When Sn3Si2 (R3m) is calculated with PBE (remark: doubtful), the electronic density of states near the Fermi level (within about 0.2 eV) is 0.056 states/eV per atom.
We ran LDA on CeAg2Ga2 (I4/mmm) (remark: doubtful: it includes the strain energy of another functional's geometry) and found that its formation energy per atom is -0.34 eV/atom.
When Cs2GeCl6 (Fm-3m) is calculated with PBE, the formation energy per atom is -1.44 eV/atom. Experiment gives Cs2GeCl6 (Fm-3m) a formation enthalpy of -1451 kJ/mol (single crystal, 298 K).
We ran PBE on Ge3Si3N8 (P-6) (-2% biaxial strain in the (0001) plane) and found that its lowest optical phonon frequency at Γ (imaginary shown as negative) is 128.6 1/cm.